Simulation summary

| Compound | Symmetry | Case | Theory | Remark | Result |
|---|---|---|---|---|---|
| vanadium disilicide | P6222, no. 180 | Br interstitial, Br takes a site of Si and pushes that atom out, under 1 bar each of HBr and H2, if no compound forms | r²SCAN+rVV10 on rescaled r²SCAN geometries | not checked against measurements; the lowest interstitial has a host atom off its site, which may take a high barrier to reach; in the undisturbed crystal it would dissolve less, bind to vacancies much more strongly and perhaps move faster | log₁₀ ceq (dissolved Br atoms per host atom, T = 100 °C) -119.0; log₁₀ ceq (dissolved Br atoms per host atom, T = 400 °C) -68.3; log₁₀ ceq (dissolved Br atoms per host atom, T = 800 °C) -44.6 |
| the reaction Ti(N(CH3)2)2Cl2* + Si* → Ti(N(CH3)2)2Cl* + SiCl* on Si-terminated C49-TiSi2(021) (axes a < c < b) | - | - | r²SCAN+rVV10//rev-vdW-DF2 | this method puts whole depositions too far uphill | ΔE of reaction with adsorbates at infinite separation -0.25 eV |
| rhombohedral BTO | - | Fe interstitial | r²SCAN with HSE06 band edges | a lower state may be missing; such peaks were too low in GaN | luminescence band maximum for radiative capture of a hole by the defect with charge +2 1.67 eV |
| In-Ga-O in the amorphous phase (In:Ga at. ratio 1:2) | - | Ga atom (bonded to 4 O at 1.81 to 1.92 Å) (the higher in coupling of 2 such), defect-free, quenched sample 6 | HSE06 on r²SCAN geometries | such values missed their lab check; a learned potential made the glass | ⁷¹Ga NMR quadrupolar coupling parameter C_Q 20.8 MHz |
| gaseous GeHBr | - | name: bromogermylene | binary-encounter-Bethe (BEB) theory on G0W0 levels//ωB97X-D3(BJ) | not checked against measurements | electron-impact total ionization cross section (TICS) at 10 eV 0.112 Å²; electron-impact total ionization cross section (TICS) at 12 eV 0.821 Å²; electron-impact total ionization cross section (TICS) at 15 eV 2.55 Å²; electron-impact total ionization cross section (TICS) at 20 eV 4.86 Å²; electron-impact total ionization cross section (TICS) at 30 eV 7.50 Å²; electron-impact total ionization cross section (TICS) at 50 eV 8.91 Å² |
| (Mg, Sb) co-doped anatase TiO2 (1 Mg_Ti + 2 Sb_Ti in 16 f.u.) | - | lowest arrangement found, stress-free, space group C2, the ideal anatase cell's axes a ≤ b, single domain at 0 K and fixed strain | LDA | the same calculation in r2SCAN+rVV10 missed its lab check | average static dielectric constant 34.6; static dielectric tensor component εaa 41.0; b-axis static dielectric constant 41.0; static dielectric constant along c 21.9 |
| HfZrO4 | Pc | vacancy of O next to a vacancy of O, on the O site with 2 Hf + 2 Zr neighbours at a mean 2.19 Å and the O site with 2 Hf + 2 Zr neighbours at a mean 2.19 Å, net spin 1 μB at charge +1 and 0 μB at charge 0, in a metastable form at charge +1 | r2SCAN | the host also self-traps holes; such values missed their lab check | free-to-bound emission linewidth at 0 K (hole capture in charge state 0) 0.42 eV |
| cubic BN (F-43m) doped with Sn on 1.56% of the B sites (1.3×10²¹ cm⁻³) | - | periodic array of neutral dopants, at the undoped r2SCAN lattice, no spin-orbit coupling | LAK on r²SCAN geometries | not checked against measurements | rigid-band EF − E_CBM of the pure host at equal electron concentration 0.467 eV; rigid-band density of states at the Fermi level of the undoped host at the same electron concentration 4.5e+21 per eV per cm³ |
| gaseous antimony triiodide (SbI3) | - | Sb atom (bonded to 3 I), isolated molecule | all-electron r²SCAN ΔSCF on r²SCAN+rVV10 geometries | its lab check passed, but lacked some of these elements | Sb 3d5/2 BE shift from Sb with 3 bonded H neighbors in SbH3 vapor 1.06 eV |
| amorphous In-Ga-Zn-O (In:Ga:Zn = 1:1:2) | - | O atom (bonded to 2 In and 1 Zn; 3.49 Å from the defect) at interstitial H (charge +1; as a hydroxyl; nearest metals Ga at 2.5 Å, In at 2.6 Å, In at 2.7 Å, Ga at 2.9 Å and Zn at 3.0 Å) | r2SCAN | not checked against measurements; a learned potential made the glass; without the cell's charged background, about 0.2 eV higher per unit of positive charge; with the core hole its sign may differ | ΔEB(O 1s, initial state) with respect to the pristine-film O average -0.03 eV; initial-state contribution to the O 1s binding energy shift, referenced to the same atom with no defect present 0.06 eV |
| Ga-Zn-O in the amorphous phase (Ga:Zn at. ratio 5:1) | - | Ga atom (bonded to 4 O; 3.92 Å from the defect) at an O vacancy with one H 3.9 Å away (charge +1; as H on metal; the missing O was bonded to 3 Ga; the metals nearest to the vacant site are Ga at 1.8 Å, Ga at 2.1 Å, Ga at 2.4 Å, Ga at 2.9 Å and Ga at 3.2 Å) | r2SCAN | not checked against measurements; a learned potential made the glass; without the cell's charged background, about 0.2 eV higher per unit of positive charge; with the core hole its sign may differ | ΔEB(Ga 1s, initial state) with respect to the pristine-film Ga average 0.07 eV; initial-state contribution to the Ga 1s binding energy shift, referenced to the same atom with no defect present 0.14 eV |
| alpha-quartz silicon dioxide | - | S–H complex (S_O–H_i), net spin 1 μB at charge 0 and 0 μB at charge -1, in a metastable form at charge -1 | HSE06 | one charge is never the lowest (negative U) | acceptor level (0/−1) above Ev 4.76 eV; acceptor level (0/−1) below Ec 3.07 eV |